Simulation summary

| Compound | Case | Functional | Remark | Adsorption energy (negative values indicate binding) [eV] | E_ads − E_ads(clean surface), positive if weaker [eV] |
|---|---|---|---|---|---|
| H2O adsorbed on Ru(10-15) precovered with 2.2 tmm per nm² | 1.35 nm² cell, tmm: trimethylenemethane | r²SCAN+rVV10//rev-vdW-DF2 | the same calculation in rev-vdW-DF2 missed its lab check on clean surfaces; the layer rearranges into a lower form than its reference; the search may have missed a lower arrangement of the layer | -0.70 | 0.30 |